Computed values

Ag2CdSiSe2Te2 in Fmm2, (110) surface, 12.1 Å film by DFT-HSE06 (remark: doubtful: the cells may differ in a second way, such as a distortion that only some of them made, so their differences needn't come from the stated change) → ionisation energy 6.01 eV
Cd5Se4Te in I-4, (100) surface, 9.7 Å film by r2SCAN+D3(BJ) → ionisation energy 5.70 eV
Ca2ZrO4 in Pbam, (010) surface, 9.8 Å film by SCAN+rVV10 → ionisation energy 5.26 eV
(010)-oriented Ga4P3Sb surface in Cm, monoclinic, 7.9 Å slab by DFT-r2SCAN → ionisation energy 5.34 eV
PdTl2F6 in Fm-3m, (110) surface, 9.0 Å film by HSE03 → ionisation energy 8.33 eV
(100)-oriented Cs2RuO2Cl4 surface in I4/mmm, tetragonal, 14.5 Å slab by DFT-r2SCAN → ionisation energy 6.62 eV
(100)-oriented Hg2SeTe surface in Pmn21, orthorhombic, 6.7 Å slab by DFT-r2SCAN → ionisation energy 5.29 eV
(010)-oriented Cd3S2Te surface in Imm2, orthorhombic, 6.4 Å slab by r2SCAN+D3(BJ)-ATM+SOC → ionisation energy 5.32 eV
In4Al3GaS6Se2, two-dimensional crystal by PBEsol+D3 (remark: doubtful) → ionisation energy 6.22 eV
Rb2NaRhCl6 in P-3m1, (10-10) surface, 12.0 Å film by DFT (LDA) → ionisation energy 5.38 eV
(110)-oriented YAgS2 surface in C2/m, monoclinic, 11.5 Å slab by DFT-PBEsol → ionisation energy 5.44 eV
(010)-oriented CuCd2InSe4 surface in Cm, monoclinic, 6.3 Å slab by HISS → ionisation energy 5.79 eV
LiYI4 in P2/m, monoclinic, two-dimensional crystal, 2L by DFT-r2SCAN → ionisation energy 6.66 eV
NaAlSe2 in C2/c, (010) surface, 8.8 Å film by DFT-HSE06 → ionisation energy 6.56 eV
(100)-oriented Cs3AuGe4 surface in Pmmn, orthorhombic, 10.7 Å slab by DFT-PBEsol → ionisation energy 2.63 eV
(001)-oriented SrSeO3 surface in P21/m, monoclinic, 12.5 Å slab by DFT-PBEsol → ionisation energy 5.64 eV
(11-20)-oriented Al5P2AsSb2 surface in R3m, rhombohedral, 4.1 Å slab by DFT-HSE06 → ionisation energy 6.00 eV
(11-20)-oriented RbAlPH surface in P63mc, hexagonal, 9.9 Å slab by WC → ionisation energy 3.07 eV
(010)-oriented ScVO4 surface in P2/c, monoclinic, 15.6 Å slab by DFT-r2SCAN → ionisation energy 7.90 eV
(100)-oriented Rb2TiCl4Br2 surface in I4/mmm, tetragonal, 3.6 Å slab by DFT (LDA) → ionisation energy 6.54 eV
Sc2Bi2Sb2Te9, neutral Te vacancy (V_Te) (site 3 of 9) in a sheet, calculated in a cell of 30 atoms by DFT-PBEsol (remark: doubtful) → ionisation energy 4.64 eV
(100)-oriented Pb4SnTe5 surface in Immm, orthorhombic, 9.1 Å slab by DFT-r2SCAN → ionisation energy 4.72 eV
GeAs2Te4 in R-3m, rhombohedral, two-dimensional crystal, 1 ML by DFT-HSE06 → ionisation energy 4.90 eV
InAlP2 in I-42d, (110) surface, 8.0 Å film by DFT-r2SCAN → ionisation energy 5.79 eV
(001)-oriented ScAgTe2 surface in P-421m, tetragonal, 13.7 Å slab by mBEEF → ionisation energy 5.34 eV
CoAlCl6, Ge atom occupying a Co lattice site (Ge_Co) in a sheet, sublattice concentration 1/4 by DFT-PBEsol (remark: doubtful) → ionisation energy 5.97 eV
Sb2SeTe2, neutral Te antisite on the Se site (Te_Se) in a sheet, calculated in a cell of 20 atoms by rVV10 (remark: doubtful) → ionisation energy 5.27 eV
Ba2GeO4 in I4/mmm, (001) surface, 19.4 Å film by DFT-r2SCAN → ionisation energy 3.08 eV
(11-20)-oriented PbSnO3 surface in R-3c, rhombohedral, 8.7 Å slab by DFT-PBEsol → ionisation energy 5.67 eV
ScWN3 in P21/m, (001) surface, 15.0 Å film by DFT-PBEsol → ionisation energy 5.40 eV
(11-20)-oriented SnGe4SSe4 surface in R3m, rhombohedral, 3.9 Å slab by DFT-PBEsol → ionisation energy 4.94 eV
(11-20)-oriented AlBAs2 surface in R3m, rhombohedral, 3.7 Å slab by HISS → ionisation energy 6.14 eV